Calculated properties

Task: estimate the r2SCAN+rVV10 result for a C atom (in C2H5N; bonded to 3 H and N) of the adsorbed product of the step NMe2* → MeN=CH2* + H* (earlier: NMe2 is adsorbed alone) on uncovered (110) face of molybdenum (at a coverage of 0.89/nm²) (remark: the product may have lower forms).
Answer: length of the shortest carbon–hydrogen bond 1.09 Å, length of the longest carbon–hydrogen bond 1.10 Å, C–N bond length 1.46 Å and Δz above the uppermost heavy atom of the adsorbate-free surface 3.0 Å